Simulation summary

At the HSEsol level, a neutral vacant Se site (next to 1 Mg, 3 Pb and 2 Sn) in MgPb2SnSe4 (P-1) (32-atom cell) shows a theoretical widest gap near the Fermi level of 0.724 eV and a theoretical gap between filled and empty levels of 0.724 eV.
According to HSE06 hybrid DFT, a film, in (100) orientation, of Y4Ru3Ni (about 7 Å thick ({110} on the underlying cubic axes), with Co for the outermost Ni) (remark: doubtful) has a density of states within about 0.2 eV of the Fermi level of 0.418 states/eV per atom.
At the DFT (PBEsol) level, Zr3Rh2AuAl3(10-10) surface (P-62m) (12.5 Å film) shows a density of states within about 0.2 eV of the Fermi level of 0.647 states/eV per atom.
At the WC level, Sn2Ge2SeTe3 (R3m) shows a theoretical widest gap near the Fermi level of 0.352 eV and a theoretical gap between filled and empty levels of 0.352 eV.
According to vdW-DF3-opt1, neutral antisite As on the Sb sublattice (site 2 of 3) in ordered AlAs0.4Sb0.6 (R3m) (40-atom cell, from the pure elements) (remark: doubtful: it includes the strain energy of another functional's geometry) has a defect formation energy of -0.67 eV.
At the HSE06 hybrid DFT level, Te replacing P in BaMg2P2 (I4/mmm) (1 in 18) (remark: doubtful: it includes the strain energy of another functional's geometry) shows a substitution energy of 0.42 eV.
According to vdW-DF3-opt1, Hf3TiIr12 (P4/mmm) has a density of states within about 0.4 eV of the Fermi level of 0.750 states/eV per atom.
At the r2SCAN+D3(BJ) level, Sc replacing Po in PoSbBr (P3m1) (1 in 9) shows a net spin moment of the cell of 1 μB and a largest spin moment on one atom of 0.145 μB.
According to r2SCAN meta-GGA, MgHg2Te3(100) surface (Cmc21) (13.7 Å film) has a surface energy of 0.12 J/m2.
According to r2SCAN meta-GGA, In replacing Si in K2SiP2 (Ibam) (1 in 6) has a substitution energy of 1.19 eV.
At the r2SCAN meta-GGA level, ZnIr2Sn2 (P-3m1) shows an energy of formation of -0.23 eV/atom.
At the r2SCAN+rVV10 level, a sheet of PbSnSSe (Pm) (1 layer) shows an energy of formation of -0.52 eV/atom.